First-principles data

r2SCAN+U gives the Mg$_7$NiO$_8$ (100) surface [P4/mmm] (top layer Mg$_4$O$_4$, then Mg$_3$NiO$_4$, from the bulk band edges) an E$_{vac}$ − E$_{VBM}$ of 5.1 eV.
r2SCAN with HSE06 band edges gives an arsenic-on-silicon substitution in BaRh$_2$Si$_9$ [C2/c] (4e (0, 0.75, 0.25), under optimal growth conditions for forming this defect) (remark: further charges may be stable) a formation energy at the VBM for charge state +1 of 0.77 eV and a formation energy at the VBM for charge state 0 of 1.10 eV.
HSE06 hybrid DFT gives interstitial hafnium in Hf$_3$O$_{12}$Y$_4$ [P$\bar{1}$] a (4+/2+) defect level above the top of the valence band of 4.42 eV, a (4+/2+) defect level below the bottom of the conduction band of 1.70 eV, a (2+/+) defect level above the top of the valence band of 4.91 eV and a (2+/+) defect level below the bottom of the conduction band of 1.21 eV.
r2SCAN meta-GGA gives the C15 HfZn$_2$ (110) surface [Fd$\bar{3}$m] (top layer a half-occupied layer of Zn, then HfZn) an E$_{vac}$ − E$_F$ of 4.3 eV.
r2SCAN meta-GGA predicts that the Chevrel phase HoMo$_6$Se$_8$ (01$\bar{1}$2) surface (top layer Se, then Se and Mo) has an isotropic part of the surface stress tensor (positive for tension) of 1.0 N/m.
HSE06 hybrid DFT predicts that the Ba$_4$O$_6$Pt (11$\bar{2}$0) surface [R$\bar{3}$c] (top layer 2 Ba, then 2 O, from the bulk band edges) has an E$_{vac}$ − E$_{CBM}$ of 0.1 eV.
r2SCAN meta-GGA predicts that a dilute Ru impurity in chi-Co$_3$W (remark: it replaces Co) has a solution energy E$_{sol}$ at solute saturation of 0.17 eV and a relaxation volume ΔV$_{rel}$ of 4.1 Å³ per solute atom.
r2SCAN with HSE06 band edges predicts that a vacancy on the selenium sublattice in Ag$_2$BiSbSe$_4$ [Imma] (Wyckoff site 8h, x = 0, y = 0.0, z = 0.25, growth conditions giving the lowest defect formation energy) (remark: further charges may be stable) has a formation energy (E$_F$ = E$_g$/2) of 0.92 eV.